When a neutral Au monovacancy in cubic In2AuNa3 (space group Fd-3m) (24-atom cell, from the pure elements) is calculated with r²SCAN, the formation energy E_f is 1.55 eV. When a neutral Ti monovacancy in a sheet of TiGeTe4 (36-atom cell, from the pure elements) is calculated with r²SCAN (remark: doubtful), the formation energy E_f is 4.05 eV. When a neutral In monovacancy (site 3 of 6) in monoclinic GaIn6P5As2 (space group Cm) (42-atom cell, from the pure elements) is calculated with HSE06 (remark: doubtful: it includes the strain energy of another functional's geometry), the formation energy E_f is 3.96 eV. When a neutral S monovacancy (next to 2 Ca and 4 Pb) in tetragonal Pb4CaS5 (space group I4/m) (40-atom cell, from the pure elements) is calculated with r²SCAN, the formation energy E_f is 3.21 eV. We ran vdW-DF3-opt2 on a neutral Zn monovacancy in orthorhombic ZnAu3Ba4 (space group Pmm2) (32-atom cell, from the pure elements) (remark: doubtful: it includes the strain energy of another functional's geometry) and found that its formation energy E_f is 0.49 eV. We ran TPSS on a neutral Pb vacancy (site 4 of 4) in Pb6Se5Te (space group Pmmm) (24-atom cell, from the pure elements) and found that its formation energy E_f is 2.33 eV. When neutral antisite Ge on the Sn sublattice (next to 1 Si and 3 Sn) in trigonal Sn3Ge7Si2 (space group P3m1) (36-atom cell, from the pure elements) is calculated with r²SCAN, the formation energy E_f is -0.45 eV. When a neutral O vacancy in MgLa2GeO6 (space group R-3) (30-atom cell, from the pure elements) is calculated with r²SCAN, the formation energy E_f is 5.56 eV. When a neutral Be vacancy in BeAl2Te4 (space group I-4) (35-atom cell, from the pure elements) is calculated with AM05 (remark: doubtful: it includes the strain energy of another functional's geometry), the formation energy E_f is 1.72 eV. We ran PBEsol on neutral Li at an interstitial site in rhombohedral ZnNi4O8 (space group R-3m) (26-atom cell, from the pure elements) (remark: not the ground state) and found that its formation energy E_f is -2.85 eV. We ran optB88-vdW on a neutral Ga-on-Al antisite (site 5 of 5) in Ga2Al5PAs6 (space group Cm) (28-atom cell, from the pure elements) (remark: doubtful: it includes the strain energy of another functional's geometry) and found that its formation energy E_f is 0.60 eV. We ran PBEsol on neutral antisite In on the Al sublattice in trigonal AlIn2PAs2 (space group P-3m1) (24-atom cell, from the pure elements) and found that its formation energy E_f is 0.45 eV.